First-principles data

According to PET-OMat-S (machine-learned potential), CaLa$_{2}$Zn$_{6}$ (space group P6/mmm) (+0.75% uniaxial strain along [0001]) has a mean atomic volume of 22.9 Å3/atom.

At the r2SCAN level, Sc5CuSe6S2 (space group R3m) (-0.5% biaxial strain in the (0001) plane) shows a mean atomic volume of 23.4 Å3/atom.